Calculated properties

At the rev-vdW-DF2 level, the band of the Ru-O stretch of O bonded to Mo and Ru (mixed with the Mo-Cl stretch of Cl bonded to Mo; the higher in wavenumber of 2 such; one mode per cell) at the reacting site after the step MoO2Cl2 → MoO2Cl* + Cl* on clean Ru(0001) (1.0 nm² surface cell) (remark: the product may have lower forms) shows a bond length averaged over the stretching bonds of 2.074 Å. At the DFT (PBEsol) level, Mg- and W-codoped o-Hf₀.₅Zr₀.₅O₂ (Pca2₁), Mg at 6.25% and W at 6.25% of the cation sublattice (zero pressure, one Hf₁₄Zr₁₄Mg₂W₂O₆₄ SQS) shows an average low-frequency dielectric constant at constant strain of 25.1, a low-frequency dielectric constant along [100], the long axis, at constant strain of 21.8, a b-axis static k value at fixed strain of 27.6 and a static dielectric constant parallel to the polarization axis c at constant strain of 26.0. At the harmonic transition-state theory on r2SCAN+rVV10//rev-vdW-DF2 level, the dissociation of AlH(CH₃)₂* into AlH(CH₃)* and CH₃* on the Al/Sc-terminated Al₃Sc(111) surface precovered with 10.3 Sc atoms per nm² (supercell area of 1.16 nm²) (remark: the same calculation in rev-vdW-DF2 missed its lab check on clean surfaces' barriers; the program warned about an electronic state; further bonds break past the saddle) shows a common logarithm of the reaction probability per molecule striking the surface from the gas at 300 °C of 0.0. According to dielectric-dependent r2SCAN hybrid on r2SCAN geometries, Ta on Si's site at the C core of the Frank partial of vacancy type in SiC in P63mc (4H polytype, Burgers vector 1/4[0001], line along ⟨11-20⟩, fault plane (0001), lowest core structure found, one defect per 12.3 Å of line) (remark: the same calculation in r2SCAN missed its lab check in Si) has a defect–dislocation interaction energy at defect charge q = +1, with attraction counted as positive of 1.98 eV.